Computed values

RPBE predicts that S substituting for Si at the metastable form of the coincidence interface of Si-terminated NiSi2(111) with N-terminated TiN(111) (1 solute per 0.88 nm², 7:12 surface unit cell match, twist angle 10.9°, TiN strain -2.8% and -2.8%) (remark: not checked against measurements; an idealized interface, with no sites tried inside the TiN; the clean interface may be only metastable) has a lowest segregation energy, referenced to a substitutional site in bulk NiSi2 (negative values favour segregation) of -1.01 eV. ωB97X-D3(BJ) predicts that gaseous Hf(CH2SiMe3)Cl3⁺ (doublet, rearranged, cation of: trichloro(trimethylsilylmethyl)hafnium) has a minimum interatomic separation between Hf and C of 2.598 Å and a minimum interatomic separation between Hf and Cl of 2.293 Å. transition-state theory on rev-vdW-DF2//r2SCAN+rVV10 predicts that the reaction BH2* → BH* + H* (decomposition of an adsorbed fragment; the group's H moves to a surface Ge atom that is two bonds from its site, and its B atom bonds to a surface Ge atom that is bonded to its site) at the two atoms of one dimer (Ge-BH2 and Ge-H) on otherwise clean Ge(001)-2×1, strained by −3.0% in its plane (2.41 nm² cell) (remark: r2SCAN+rVV10 missed its lab check on barriers; the surface rearranged as it relaxed) has a log10(k/s⁻¹) at 300 °C of 0.4, a log10(k/s⁻¹) at 400 °C of 2.3 and a log10(k/s⁻¹) at 500 °C of 3.7. optB88-vdW//rev-vdW-DF2 predicts that cyclo-CH2CH2CH2CH2CH/HfN(100) (Hf/N termination) (remark: the same calculation in rev-vdW-DF2 missed its lab check; the program warned about an electronic state) has a ΔE_form (ref. CH4(g) and H2(g)) of 2.99 eV. transition-state theory on r2SCAN+rVV10 gives HfCl4 adsorbed on a full inhibitor layer of benzaldehyde (bound by benzaldehyde → C7H5O* + ½ H2; 2.5 per nm²) on clean ruthenium (0001) surface (lateral cell area 1.57 nm², under 10 Pa of gas) (remark: not checked against measurements; the inhibitors move aside, over an unknown barrier; with estimated vibrations) a common logarithm of the fraction of sites occupied by the intact molecule at equilibrium at 250 °C, disregarding reactions of -1.5. optB88-vdW//r2SCAN+rVV10 predicts that the reaction OH* + CF3C2H4SH → C3H4F3S* + H2O on amorphous SiO2 with 4.1 OH per nm² (1.45 nm² cell) (remark: not checked against measurements; one patch of a glass that a learned potential made; the slab has a lower form) has a ΔEr for forming the adsorbed products from the non-interacting reactants of 0.02 eV, a reaction energy from the separated reactants to the separated products of 0.17 eV and an energy required to desorb the gaseous product of 0.15 eV. harmonic transition-state theory on r2SCAN+rVV10//rev-vdW-DF2 predicts that the reaction Ti(N(CH3)2)2* → Ti(N(CH3)2)* + N(CH3)2* on Si/Ti-terminated Ti5Si3(0001) (remark: the same calculation in rev-vdW-DF2 missed its lab check on barriers; run without spin, with rev-vdW-DF2's change with spin added; the program warned about an electronic state) has a log10(k1/s⁻¹), forward step, T = 200 °C of 4.8, a log10(k1/s⁻¹), forward step, T = 300 °C of 6.2, a log10(k1/s⁻¹), forward step, T = 400 °C of 7.2 and a log₁₀(k_−1/s⁻¹), reverse step, per site with θ = 1 for each reacting adsorbate, T = 300 °C of 6.4. RPBE//r2SCAN+rVV10 gives the etch reaction LaF3(s) + 2 HCOOH(g) → LaF(HCOO)2(g) + 2 HF(g) of solid LaF3 (P-3c1) (remark: only r2SCAN+rVV10 has a lab check's verdict) an overall energy of reaction per atom etched of 2.45 eV. transition-state theory on PBE0-D3(BJ) predicts that the gas-phase reaction SiMe3(OEt) + HF → SiMe2F(OEt) + CH4 (remark: not checked against measurements; the barrier from the reactants' complex may be much higher) has a log10 of the effective first-order rate constant in s⁻¹ for 100 Pa of coreactant at 200 °C of -11.3, a log10 of the effective first-order rate constant in s⁻¹ for 100 Pa of coreactant at 300 °C of -9.0 and a log10 of the effective first-order rate constant in s⁻¹ for 100 Pa of coreactant at 400 °C of -7.3. r2SCAN molecular dynamics gives the recoil ejection of SiCl from the surface of H-passivated Si(111) (one H per top-layer Si) after substitution of Cl for H at 7.8 nm⁻² (recoil: 8.435 eV to whole SiCl, direction: outward normal, Si-Si bonds to surface: 3, depth of group's Si below highest atom: 2.06 Å, cell: 1.15 nm², temperature: 0 K, one trajectory) a SiCl kinetic energy perpendicular to the surface at 140.08 fs of 0.58 eV and a SiCl kinetic energy perpendicular to the surface at 181.07 fs of 0.45 eV. harmonic transition-state theory on optB88-vdW//rev-vdW-DF2 gives the reaction Ir(hfac)(CO)* → Ir(hfac)* + CO* on Ir(111) (hfac: hexafluoroacetylacetonate) (remark: the same calculation in rev-vdW-DF2 missed its lab check on barriers) a log10(k1/s⁻¹), forward step, T = 200 °C of 8.5, a log10(k1/s⁻¹), forward step, T = 300 °C of 9.4, a log10(k1/s⁻¹), forward step, T = 400 °C of 10.0 and a log₁₀(k_−1/s⁻¹), reverse step, per site with θ = 1 for each reacting adsorbate, T = 300 °C of 7.8. a collision-limit estimate on ωB97M-V//PBE0-D3(BJ) gives the gas-phase reaction [La(OMe)3]2 → 2 La(OMe)3 (remark: not checked against measurements) a log10 of the upper limit to the high-pressure-limit rate constant (s⁻¹) at 200 °C of -3.8, a log10 of the upper limit to the high-pressure-limit rate constant (s⁻¹) at 300 °C of 0.2 and a log10 of the upper limit to the high-pressure-limit rate constant (s⁻¹) at 400 °C of 3.1. LAK on r2SCAN geometries gives an O atom (bonded to 2 In and 1 Ga at 1.85 to 2.15 Å) in a-In–Ga–Zn–O with cation ratio In:Ga:Zn = 2:2:1 (defect-free quenched configuration #6) (remark: such values missed their lab check; a learned potential made the glass) a ¹⁷O QCC (C_Q) of 2.50 MHz. r2SCAN+rVV10 predicts that an unsupported (011) nanosheet comprising 8 cationic layers of orthorhombic Pca21-ZrO2 (polar direction c, 38 Å² surface cell with 1 F⁻ attached to the positive face and 1 O exchanged for F on the negative face) (remark: the same calculation in HSE06 missed its lab check; the k-mesh can miss a band edge) has a bulk-referenced IP on the positive side of the polarization of 8.49 eV and a bulk-referenced IP on the negative side of the polarization of 6.53 eV. HSE06 on r2SCAN geometries gives the metal with the most spin at interstitial H (charge 0; with a neutral H atom or a hole on O) in amorphous InZnO_x (In/Zn = 1/1) (remark: a learned potential made the glass; the isotropic part lacks core polarization; such forms are almost never the stable ones; most sites ionize in HSE06) an isotropic ⁶⁷Zn hyperfine coupling (mean over 10 sites where that is Zn) of -46.0 MHz, an isotropic ⁶⁷Zn hyperfine coupling (lowest of 10 sites where that is Zn) of -72.0 MHz, an isotropic ⁶⁷Zn hyperfine coupling (highest of 10 sites where that is Zn) of -28.0 MHz and a scatter (1σ) of the isotropic ⁶⁷Zn hyperfine coupling (over 10 sites where that is Zn) of 16 MHz. GGA-PBEsol gives rocksalt LuBi (structure optimized with r2SCAN) (remark: without dispersion, so weakly bound layers or chains may lie too far apart) a ρ₀λ product (constant mean free path approximation) of 52.0 ×10⁻¹⁶ Ω m². r2SCAN-D4//ωB97X-D3(BJ) predicts that the gas-phase dissociation Ru(allyl)Br → RuBr + allyl (remark: not checked against measurements) has a bond dissociation energy at 0 K of 3.19 eV. r²SCAN predicts that an O atom (neighbours Ga at 1.80 Å (which has 3 O), Ga at 1.80 Å (4 O); 2.93 Å from the defect) at an O vacancy (charge +1; the missing O was bonded to 3 Ga; nearest metals Ga at 1.8 Å, Ga at 1.8 Å, Ga at 2.4 Å, Ga at 3.3 Å and Zn at 3.4 Å) in amorphous In-Ga-Zn oxide (In:Ga:Zn = 1:2:1) (remark: not checked against measurements; a learned potential made the glass; this form is never the stable one in HSE06) has a Fermi contact coupling A_iso of ¹⁷O of -49.0 MHz, a ¹⁷O HFC tensor principal value of least magnitude of -28.5 MHz, a principal value of A(¹⁷O) with the second-largest magnitude of -29.4 MHz and a ¹⁷O hyperfine tensor eigenvalue of greatest magnitude of -89.2 MHz. rev-vdW-DF2 predicts that SiH2N(C(CH3)(NCH(CH3)2))(CH(CH3)2) adsorbed on the Si termination of NiSi2(111) (remark: this method missed its lab check) has a formation energy with CH4(g), NH3(g), SiH4(g) and H2(g) as reference species of 5.01 eV. LAK on r2SCAN geometries predicts that a Ga atom (bonded to 4 O; 3.42 Å from the defect) at interstitial H (charge -1; as H on metal; nearest metals Ga at 1.5 Å, Ga at 2.8 Å, Ga at 3.1 Å, Ga at 3.3 Å and In at 3.4 Å) in amorphous InGaO_x (In/Ga = 1/5) (remark: such values missed their lab check; a learned potential made the glass; usually not the lowest form at this charge) has a C_Q (e²qQ/h) of ⁷¹Ga of -15.1 MHz. binary-encounter-Bethe (BEB) theory on Hartree-Fock orbitals with an ωB97M-V threshold gives gaseous SnF2 (name: tin difluoride) (remark: not checked against measurements) a total electron-impact ionization cross section at 100 eV of 5.14 Å², a total electron-impact ionization cross section at 200 eV of 4.44 Å², a total electron-impact ionization cross section at 500 eV of 2.81 Å² and a total electron-impact ionization cross section at 1000 eV of 1.76 Å². ωB97M-V//ωB97X-D3(BJ) gives the gas-phase dissociative electron attachment e⁻ + GeMe3(OPh) → GeMe2(OPh) + CH3⁻ (remark: not checked against measurements) a minimum energy thermochemically required for the reaction at 0 K of 3.36 eV. HSE gives wurtzite AlN with In on 8.33% of the cation sites, with the dopants filling adjacent basal planes in turn (stress-free, Al44In4N48 cell) (remark: the same calculation in r2SCAN+rVV10 missed its lab check) an ε∞ perpendicular to c of 4.29 and an εzz^∞ (z ∥ c) of 4.48. r2SCAN+rVV10 gives an unsupported (011) nanosheet comprising 8 cationic layers of orthorhombic Pca21-HfO2 (polar direction c, 37 Å² surface cell with 1 F⁻ attached to the positive face and 1 O exchanged for F on the negative face) (remark: not checked against measurements) a cation layer 1–2 spacing (numbering from the +P face) of 1.390 Å, a cation layer 2–3 spacing (numbering from the +P face) of 1.966 Å, a cation layer 3–4 spacing (numbering from the +P face) of 1.722 Å, a cation layer 4–5 spacing (numbering from the +P face) of 1.821 Å, a cation layer 5–6 spacing (numbering from the +P face) of 1.741 Å and a cation layer 6–7 spacing (numbering from the +P face) of 1.861 Å. HSE06 on r2SCAN geometries predicts that an O atom (neighbours Ga at 1.85 Å (which has 3 O), Zn at 2.03 Å (5 O), In at 2.26 Å (6 O), In at 2.33 Å (5 O); 2.81 Å from the defect) at an O vacancy holding one H (charge +1; as H on metal; the missing O was bonded to 2 In, 1 Ga and 1 Zn; nearest metals Ga at 1.9 Å, In at 2.4 Å, In at 2.5 Å, Zn at 2.6 Å and In at 3.4 Å) in a-In–Ga–Zn–O with cation ratio In:Ga:Zn = 3:1:1 (remark: such values missed their lab check; a learned potential made the glass) has a ¹⁷O QCC (C_Q) of -3.52 MHz and an electric field gradient asymmetry parameter of 0.59. r²SCAN gives nitrogen substituting for oxygen in amorphous indium zinc oxide with In:Zn = 2:1 (site: O, original bonds: O–In 2.05 Å, O–In 2.11 Å, O–In 2.13 Å) (remark: a learned potential made the glass; not checked against measurements, and a related check on crystals missed; a single hole may be bound too weakly; one site in one model) an Ec − ε(0/+1) of 0.45 eV, an Ec − ε(-1/0) of 0.08 eV, an ε(0/+1) − Ev of 0.50 eV and an ε(-1/0) − Ev of 0.86 eV. ωB97M-V//ωB97X-D3(BJ) predicts that the gas-phase dissociative electron attachment e⁻ + Hdmpd → (CH3)2CCHC(CH2)2 + H⁻ (parent molecule: 2,4-dimethyl-1,3-pentadiene) (remark: not checked against measurements) has a minimum energy thermochemically required for the reaction at 0 K of 3.00 eV. r2SCAN + one-dimensional multiphonon theory with HSE06 coupling gives W on In's site in InGaZnO4 (P2/m) (with its cations ordered, on the In site with 6 O neighbours at a mean 2.19 Å, net spin 1 μB at charge +2 and 2 μB at charge +1) (remark: one charge would lose its carrier to a band; from an extrapolated curve; other routes probably dominate; such values missed their lab check badly, and real capture can be far faster) a σn(T = 300 K) for direct multiphonon capture of an electron at a defect of charge +2 of 7.5e-18 cm². ωB97M-V//ωB97X-D3(BJ) gives the product complex of the gas-phase ligand exchange Ru(Me-amd)2(CO)2 + AlH3 → RuH(Me-amd)(CO)2 + AlH2(Me-amd) (singlet; Me-amd: N,N'-dimethylacetamidinate) (remark: not checked against measurements) a relative enthalpy at 298 K (vs. separated reactants) of -257.1 kJ mol⁻¹. ωB97M-V/SMD//B3LYP-D4 with no outer waters predicts that the reaction [Si(C3H2O4)(OH)3]⁻ + C3H4O4 ⇌ [Si(C3H2O4)2(OH)(H2O)]⁻ + H2O in aqueous solution (ligand, in any protonation state: malonate) (remark: not checked against measurements, and ωB97M-V/SMD's mean absolute error on binding constants is 8.1 log units) has a common logarithm of the reaction equilibrium constant at 25 °C of 0.2 and a ΔrG° at 25 °C of -1.1 kJ mol⁻¹. r2SCAN-D4//ωB97X-D3(BJ) gives the gas-phase ion-pair formation e⁻ + SnH(OH)3 → Sn(OH)3⁺ + H⁻ + e⁻ (remark: not checked against measurements) a minimum energy thermochemically required for the reaction at 0 K of 10.33 eV. r2SCAN-D4//ωB97X-D3(BJ) predicts that the gas-phase ion-pair formation e⁻ + PdCl2(PMe3) → PdCl(PMe3)⁺ + Cl⁻ + e⁻ (remark: not checked against measurements) has a minimum energy thermochemically required for the reaction at 0 K of 7.01 eV.